Simulation summary

r²SCAN on HSE06 geometries run on zincite (ZnO), V_O, charge +1, spin 1/2, about C3v symmetry, nucleus: Zn with 4 O at 1.96 to 1.97 Å, 3.25 Å from the atom with the most spin (remark: this charge is never the stable one; the isotropic part lacks core polarization) finished: ⁶⁷Zn isotropic hyperfine interaction A_iso = -5.34 MHz, axial hyperfine parameter b(⁶⁷Zn) (where A∥ = a + 2b) = 0.09 MHz